Relaxed structures from a DFT study of interstitial O near the interface of amorphous Al2O3 on β-Ga2O3(-201)

They can include metastable forms and reference structures, such as a clean host or a free molecule. Learned potentials proposed many of the starting structures, and made any amorphous part.

A periodic cell (Al96Ga120O325, charge +1, net moment 1 μB), relaxed in HSE06:
541
Lattice="10.9108 10.5813 0 -10.2616 10.5813 0 0 0 25.3893" pbc="T T T"
Al 0.461 9.94 0.018
Al 0.789 20.528 0.019
Ga -4.615 8.688 0.108
Ga 5.969 8.689 0.107
Ga 3.672 6.663 0.207
Ga 3.996 17.248 0.205
Ga -0.712 2.266 0.342
Ga -0.383 12.838 0.341
Ga 1.686 4.242 0.432
Ga -2.427 10.729 0.411
Ga 8.161 10.73 0.424
Ga 2.01 14.822 0.428
O 3.372 4.86 0.817
O -5.143 6.948 0.77
O 5.445 6.946 0.766
O 3.695 15.444 0.816
O -2.981 9.083 1.023
O 7.599 9.086 1.036
O 0.986 2.676 1.078
O 0.395 5.521 1.064
O -5.82 9.957 1.099
O 4.765 9.955 1.112
O 1.312 13.258 1.076
O 0.72 16.101 1.064
O -2.2 6.128 1.162
O -0.666 11.052 1.168
O 9.92 11.055 1.177
O -6.378 12.493 1.234
O 4.211 12.494 1.242
O -4.052 14.599 1.151
O 6.532 14.594 1.161
O -1.868 16.713 1.154
O 2.608 7.692 1.282
O -0.101 8.497 1.308
O -8.738 10.427 1.312
O 1.849 10.433 1.315
O -3.608 12.016 1.259
O 6.977 12.009 1.28
O 2.937 18.275 1.292
O 0.222 19.08 1.318
O -1.761 3.374 1.442
O -1.443 13.965 1.408
Ga -4.136 5.896 2.005
Ga -3.806 16.457 1.984
Ga 3.208 9.28 2.15
Ga -5.922 14.345 2.075
Ga 4.66 14.35 2.073
Ga 1.035 7.193 2.235
Ga -1.897 8.038 2.178
Ga -7.365 9.283 2.15
Ga -8.178 12.184 2.214
Ga 2.4 12.189 2.226
Ga 1.361 17.774 2.241
Ga -1.566 18.606 2.167
Ga -5.186 11.376 2.406
Ga 5.394 11.376 2.413
Ga -1.212 4.956 2.473
Ga -2.986 13.478 2.47
Ga 7.591 13.482 2.48
Ga -0.881 15.526 2.463
Ga 0.256 10.117 2.617
Ga 0.581 20.689 2.618
O 4.94 5.315 3.108
O 7.127 7.348 3.12
O -3.471 7.37 3.138
O 5.258 15.9 3.111
O 2.763 3.214 3.154
O 3.088 13.801 3.156
O -0.696 6.723 3.253
O -6.941 10.971 3.289
O 3.647 10.974 3.302
O -4.754 13.11 3.327
O 5.832 13.104 3.348
O -0.37 17.3 3.255
O -2.922 4.637 3.364
O 2.072 6.035 3.425
O -6.298 8.2 3.415
O 4.282 8.183 3.4
O 1.481 8.836 3.399
O -1.329 9.458 3.445
O -2.588 15.212 3.352
O 2.392 16.62 3.424
O 1.8 19.419 3.414
O 0.633 1.075 3.473
O 9.249 9.462 3.458
O -4.127 10.261 3.506
O 6.448 10.261 3.541
O 0.951 11.664 3.477
O -0.059 3.944 3.565
O -1.932 12.35 3.598
O 8.64 12.357 3.638
O 0.258 14.514 3.568
Ga 3.783 6.493 3.939
Ga 5.99 8.515 3.943
Ga 4.103 17.091 3.929
Ga -4.597 8.543 4.009
Ga -0.564 2.273 4.096
Ga 1.665 4.363 4.06
Ga -0.25 12.848 4.148
Ga 1.979 14.947 4.052
Ga -2.466 10.689 4.154
Ga 8.116 10.688 4.17
Ga -0.828 6.894 5.123
Ga -7.054 11.102 5.143
Ga -0.503 17.464 5.123
Ga -3.021 4.789 5.204
Ga 1.378 8.956 5.236
Ga 3.518 11.094 5.154
Ga -4.873 13.226 5.185
Ga 5.704 13.228 5.197
Ga -2.684 15.329 5.197
Ga 1.694 19.547 5.25
O -1.311 5.215 5.713
O 0.855 7.279 5.731
O 3.073 9.413 5.723
O -5.359 11.542 5.708
O -3.178 13.652 5.746
O -0.99 15.793 5.727
O 1.171 17.871 5.742
O 5.874 8.627 5.838
O -7.532 9.445 5.75
O 5.223 11.539 5.754
O 7.397 13.68 5.775
O 3.984 17.201 5.845
O 1.503 4.485 5.931
O -4.161 5.997 5.925
O 3.67 6.59 5.857
O -4.72 8.724 5.892
O -6.025 14.413 5.947
O 1.829 15.081 5.922
O -0.664 2.388 5.96
O -1.964 8.067 5.951
O 0.226 10.17 5.992
O -2.563 10.842 5.996
O 7.953 10.88 6.044
O -8.178 12.291 5.971
O 2.402 12.295 5.968
O -0.375 12.974 5.997
O 4.572 14.43 5.962
O -3.836 16.507 5.956
O -1.647 18.637 5.953
O 0.515 20.752 6.01
Ga 6.209 10.248 6.797
Ga 4.049 8.286 6.928
Ga -6.489 8.384 6.945
Ga 8.582 12.662 6.892
Ga 2.985 13.854 6.943
Ga 5.172 16.037 6.887
Ga 0.542 1.13 6.983
Ga 2.695 3.25 6.978
Ga -0.258 4.183 6.978
Ga 4.864 5.36 6.951
Ga 1.9 6.228 6.951
Ga 7.082 7.42 6.966
Ga -3.524 7.517 6.959
Ga -1.342 9.599 6.986
Ga 9.232 9.571 7.023
Ga -4.325 10.491 6.972
Ga 0.841 11.719 6.994
Ga -2.148 12.604 7.013
Ga 0.024 14.725 6.991
Ga 2.222 16.825 6.951
O 4.671 9.818 7.912
O 2.85 18.369 7.949
O 0.916 2.9 7.988
O -1.826 3.619 7.968
O 3.108 5.018 7.985
O 0.361 5.679 8.003
O 5.279 7.101 7.965
O -5.315 7.167 7.966
O 2.507 7.765 7.954
O -3.124 9.239 7.991
O 7.46 9.161 7.982
O -5.875 9.915 7.969
O -0.933 11.363 8.006
O 9.585 11.379 8.01
O -3.711 12.028 7.999
O 1.249 13.494 7.992
O -1.526 14.147 8.009
O 3.436 15.615 7.998
O 0.684 16.242 8.001
O -2.476 6.45 8.207
O -0.297 8.544 8.219
O -8.721 10.643 8.227
O 1.91 10.66 8.215
O 7.011 12.608 8.239
O -6.534 12.773 8.216
O 4.045 12.809 8.19
O -4.359 14.888 8.221
O 6.217 15.076 8.203
O -2.152 16.972 8.225
O 0.018 19.094 8.234
O 6.356 11.498 8.37
Ga 3.626 11.083 8.749
Ga -2.966 4.793 8.804
Ga -0.788 6.876 8.793
Ga 1.4 8.984 8.77
Ga -7.022 11.095 8.772
Ga -4.852 13.218 8.799
Ga -2.678 15.32 8.82
Ga -0.469 17.417 8.812
Ga 1.713 19.539 8.789
Ga 5.42 13.668 8.964
Ga -5.415 7.236 9.841
Ga 5.168 7.233 9.838
Ga 0.791 3.043 9.854
Ga 2.983 5.14 9.86
Ga 7.363 9.314 9.868
Ga -3.235 9.356 9.857
Ga -1.057 11.486 9.865
Ga 9.528 11.486 9.886
Ga 1.133 13.622 9.857
Ga 3.257 15.781 9.871
O 0.314 1.353 10.395
O 2.491 3.459 10.398
O 4.675 5.57 10.428
O 6.862 7.646 10.413
O -3.724 7.671 10.41
O -1.542 9.8 10.407
O 9.05 9.792 10.395
O 0.647 11.934 10.393
O 2.848 14.058 10.389
O 4.984 16.138 10.424
O -0.373 4.231 10.63
O -6.574 8.419 10.631
O 4.016 8.426 10.619
O 1.273 9.09 10.628
O -4.394 10.562 10.617
O -7.136 11.208 10.629
O 3.49 11.221 10.611
O -2.217 12.682 10.637
O -0.029 14.81 10.642
O 1.586 19.673 10.642
O -3.114 4.881 10.668
O 1.834 6.329 10.667
O -0.909 6.988 10.657
O 6.235 10.516 10.693
O 8.362 12.672 10.667
O -4.962 13.341 10.66
O 5.596 13.39 10.735
O -2.78 15.458 10.682
O 2.126 16.945 10.682
O -0.594 17.565 10.671
Ga -5.939 9.978 11.627
Ga 4.643 9.966 11.638
Ga -8.907 10.862 11.635
Ga 1.684 10.853 11.615
Ga -1.921 3.658 11.67
Ga 0.261 5.761 11.682
Ga -2.693 6.633 11.707
Ga 2.46 7.864 11.661
Ga -0.499 8.735 11.668
Ga -3.777 12.101 11.653
Ga 6.815 12.092 11.688
Ga -6.728 12.987 11.669
Ga 3.847 13.001 11.722
Ga -1.592 14.224 11.659
Ga -4.563 15.101 11.717
Ga 0.567 16.346 11.71
Ga -2.377 17.2 11.726
Ga 2.778 18.468 11.686
Ga -0.179 19.314 11.678
Ga 6.01 15.127 11.786
O 0.119 10.293 12.61
O -8.283 12.395 12.629
O 2.294 12.393 12.623
O -1.751 18.763 12.649
O 0.435 20.878 12.614
O -4.268 6.089 12.702
O -2.065 8.179 12.651
O -7.712 9.611 12.675
O 2.882 9.617 12.662
O -5.531 11.75 12.717
O 5.061 11.764 12.733
O -3.331 13.873 12.74
O -6.142 14.539 12.657
O 4.43 14.557 12.706
O -3.946 16.643 12.703
O -0.872 2.58 12.837
O -1.472 5.418 12.768
O 0.685 7.541 12.782
O -4.902 8.914 12.837
O -2.738 11.023 12.839
O -0.549 13.156 12.835
O 7.251 13.887 12.758
O -1.142 15.998 12.782
O 1.001 18.126 12.802
O 1.295 4.677 12.851
O 5.675 8.901 12.854
O 7.852 11.026 12.872
O 1.621 15.258 12.857
O 3.461 6.841 12.952
O 3.785 17.429 12.958
Ga 0.82 3.002 13.397
Ga 7.359 9.349 13.429
Ga -3.219 9.352 13.421
Ga -1.042 11.477 13.354
Ga 9.549 11.486 13.37
Ga 1.137 13.583 13.4
Ga 2.961 5.148 13.458
Ga -5.432 7.286 13.48
Ga 5.157 7.261 13.479
Ga 3.269 15.751 13.49
Al -7.795 9.734 14.448
Al 2.794 9.735 14.436
Al -5.592 11.788 14.524
Al 4.996 11.791 14.544
Al -3.372 13.957 14.541
Al -1.443 5.498 14.598
Al 0.563 7.646 14.601
Al 7.218 13.962 14.563
Al -1.119 16.075 14.609
Al 0.882 18.229 14.62
O -6.137 10.15 14.942
O 4.448 10.152 14.943
O -3.964 12.336 14.998
O 6.623 12.341 15.011
O -2.032 3.879 15.075
O 0.192 5.978 15.111
O -8.967 10.829 15.146
O 1.622 10.828 15.139
O -1.713 14.454 15.075
O 0.516 16.558 15.122
O 0.739 2.909 15.221
O 2.163 8.241 15.156
O -1.175 11.559 15.187
O 9.415 11.565 15.2
O 1.062 13.488 15.221
O -4.591 15.106 15.213
O 5.995 15.115 15.221
O 2.485 18.822 15.169
O 2.879 5.038 15.263
O -2.569 6.678 15.315
O -5.245 7.376 15.318
O 5.342 7.367 15.32
O -3.32 9.489 15.258
O 7.266 9.488 15.267
O 3.199 15.634 15.29
O -2.246 17.256 15.32
O -0.6 8.758 15.398
O -6.734 12.886 15.362
O 3.85 12.892 15.369
O -0.28 19.343 15.412
Al -4.145 6.076 15.93
Al -3.822 16.645 15.923
Al -8.406 12.293 16.012
Al 2.177 12.289 16.014
Al -2.953 11.255 16.117
Al 7.632 11.259 16.128
Al -6.199 14.476 16.108
Al 4.385 14.48 16.119
Al -0.938 2.735 16.218
Al -5.02 9.056 16.172
Al 5.565 9.051 16.174
Al -0.088 10.355 16.175
Al 10.498 10.36 16.187
Al -0.618 13.311 16.215
Al 1.368 5.161 16.45
Al -2.125 8.297 16.431
Al 8.454 8.298 16.437
Al 1.689 15.744 16.467
Al 2.337 8.316 16.962
Al 2.662 18.901 16.976
O 0.112 1.378 17.129
O -4.619 10.707 17.059
O 5.961 10.709 17.058
O 0.435 11.954 17.121
O -2.289 12.84 17.06
O 8.296 12.852 17.058
O -0.094 4.175 17.186
O -1.866 10.206 17.236
O 8.716 10.213 17.248
O 0.227 14.753 17.187
O 1.503 6.79 17.342
O -3.835 8.077 17.339
O 6.751 8.082 17.346
O -6.637 9.05 17.259
O 3.948 9.046 17.257
O 2.664 4.189 17.433
O -3.653 5.251 17.397
O 1.037 9.46 17.449
O 2.983 14.767 17.448
O -3.332 15.829 17.395
O 1.822 17.375 17.351
O -7.656 11.614 17.547
O 2.926 11.609 17.547
O 1.363 20.048 17.457
O -1.276 7.194 17.705
O -5.165 14.1 17.671
O 5.421 14.105 17.676
O -0.957 17.775 17.71
Al -6.168 10.72 17.915
Al 4.414 10.716 17.916
Al -3.287 13.984 18.085
Al 7.302 13.988 18.089
Al -9.181 11.014 18.289
Al 1.399 11.006 18.285
Al -2.375 5.946 18.364
Al -2.058 16.526 18.365
Al 3.818 4.12 18.732
Al 0.328 7.418 18.69
Al 4.142 14.7 18.74
Al 0.646 17.999 18.695
Al -2.473 11.115 18.82
Al 8.112 11.113 18.832
Al -0.369 4.106 18.916
Al -0.048 14.685 18.918
O -2.12 4.257 18.977
O -1.799 14.836 18.975
Al -3.958 8.267 19.113
Al 6.627 8.268 19.118
O -3.638 12.494 19.164
O 6.949 12.495 19.166
O 0.11 5.746 19.557
O 2.104 7.905 19.624
O 0.434 16.326 19.558
O 2.433 18.491 19.624
O 4.173 5.564 19.671
O -3.106 6.803 19.722
O -5.661 8.339 19.713
O 4.922 8.341 19.714
O -3.041 9.628 19.705
O 7.544 9.627 19.715
O -5.896 11.023 19.663
O 4.69 11.023 19.664
O 4.497 16.146 19.675
O -2.786 17.383 19.725
O 0.455 2.874 19.862
O -0.282 8.583 19.92
O -1.126 11.263 19.894
O 9.457 11.264 19.905
O 0.78 13.454 19.861
O 0.043 19.166 19.923
O -9.104 10.759 19.957
O 1.484 10.755 19.954
O -6.78 13.521 20.002
O 3.808 13.519 20.007
Al 3.607 7.178 20.12
Al 3.933 17.76 20.123
Al -5.048 12.646 20.276
Al 5.538 12.644 20.279
Al 1.932 3.066 20.818
Al 1.23 9.104 20.84
Al -6.174 9.712 20.791
Al 4.41 9.712 20.793
Al 2.256 13.645 20.818
Al 1.557 19.688 20.84
Al -0.066 1.274 20.907
Al -1.528 9.601 20.862
Al 9.059 9.6 20.868
Al 0.258 11.853 20.902
O -4.457 14.298 20.972
O 6.13 14.297 20.974
Al 5.026 5.297 21.344
Al 0.32 5.816 21.304
Al 5.351 15.878 21.345
Al 0.644 16.397 21.305
Al -2.602 6.49 21.394
Al -2.278 17.071 21.396
O 1.659 4.656 21.667
O 1.984 15.236 21.667
O -1.35 5.232 21.843
O -6.496 6.863 21.806
O 4.09 6.862 21.804
O -7.674 9.426 21.762
O 2.911 9.425 21.763
O -1.026 15.813 21.838
O -1.939 8.025 21.917
O 0.011 10.237 21.918
O -1.613 18.606 21.919
O 0.336 20.818 21.923
O 1.561 1.826 21.955
O 0.902 7.314 22.001
O -4.857 12.053 21.972
O 5.73 12.052 21.975
O 1.887 12.404 21.954
O 1.229 17.895 22
O -4.18 6.239 22.076
O 6.405 6.239 22.079
O -5.052 9.32 22.086
O 5.533 9.321 22.087
O -1.101 2.204 22.248
O -0.773 12.785 22.239
O -2.444 10.53 22.328
O 8.142 10.527 22.34
Al -4.104 10.647 22.745
O 4.285 4.407 22.768
Al -5.104 7.645 22.819
Al 5.481 7.645 22.82
Al 6.48 10.645 22.752
Al -4.658 13.714 22.758
Al 5.926 13.713 22.76
O 4.611 14.989 22.77
Al -1.704 3.731 22.903
Al -1.376 14.311 22.898
Al 2.644 4.759 23.163
Al -1 11.222 23.209
Al 9.586 11.221 23.214
Al 2.968 15.341 23.163
O -3.402 3.693 23.494
Al -7.483 9.41 23.55
Al 3.102 9.409 23.55
O -3.072 14.274 23.489
Al 1.731 1.721 23.675
Al 0.975 7.37 23.73
Al -1.963 8.301 23.659
Al 2.055 12.301 23.674
Al 1.301 17.953 23.728
Al -1.636 18.887 23.66
O -3.67 7.971 23.982
O 6.918 7.976 23.983
O 2.048 3.411 24.146
O -7.214 11.114 24.099
O 3.372 11.112 24.102
O 2.378 13.99 24.144
O 2.192 6.131 24.213
O -0.726 7.043 24.237
O -6.322 8.159 24.186
O 4.266 8.16 24.186
O 2.516 16.713 24.213
O -0.398 17.631 24.238
O 1.527 8.949 24.261
O 1.852 19.532 24.262
O 0.233 1.03 24.361
O -0.855 4.141 24.424
O -1.171 9.727 24.402
O 9.416 9.73 24.411
O 0.56 11.608 24.358
O -4.992 12.996 24.405
O 5.59 12.996 24.409
O -0.516 14.729 24.407
O -4.395 10.498 24.499
O 6.186 10.498 24.506
O -2.003 12.251 24.679
O 8.577 12.255 24.693
Al -5.775 11.552 25.137
Al 4.806 11.552 25.142
Al -3.442 13.453 25.138
Al 7.136 13.456 25.142
Al -1.006 5.663 25.294
Al -0.677 16.242 25.286
